Computed values

We ran HSE06 on r²SCAN geometries on AlSb (F-43m) with Si replacing 3.12% of the Sb atoms (5.4×10²⁰ cm⁻³) (periodic dopant array, charge state q = 0, cell fixed to the undoped r2SCAN+rVV10 lattice, no SOC) (remark: this method missed its lab check) and found that its optical effective mass of the holes is 0.414 m_e and its unscreened plasma energy is 1.34 eV.

When a surface Co atom (bonded to 9 Co, and to Si of the adsorbate; 0.1 Å below the adsorbate-free surface's top heavy atom; one of 3 alike) beside reacted SiBr4 (split into BrSi (on Co) and 3 × Br (on Co)) on bare Co(0001) (coverage 1.19 per nm²) is calculated with RPBE ΔSCF on r²SCAN+rVV10 geometries (remark: its lab check passed, but had no case like this; other products may be lower; about the mean of a spin-split line), the core-level Co 2p3/2 binding-energy shift (relative to the substrate's own line) is -0.02 eV.

When an unsupported (101) thin film of I41/amd anatase TiO2 with a thickness of 6 metal-atom layers (bare 2×1 supercell of 39 Å² with 2 Ga substituting for Ti and 1 O vacancy, dopants in cation layer 2 from the surface) is calculated with r²SCAN+rVV10 (remark: this method missed its lab check), the segregation energy from the film's middle (negative if favorable) is -0.006 eV per Ga.

We ran transition-state theory on r²SCAN+rVV10 on an individual Na atom on an uncovered GaN(10-10) substrate (remark: this method missed its lab check on barriers; may depend on the cell and k-mesh; the prefactor is assumed, and may be tenfold off; only a scale, as the barrier is under 3 kT) and found that its rate per path of hopping in the easiest direction (250 °C) is 8.1e+11 s⁻¹ and its rate per path of hopping in the easiest direction (400 °C) is 1.9e+12 s⁻¹.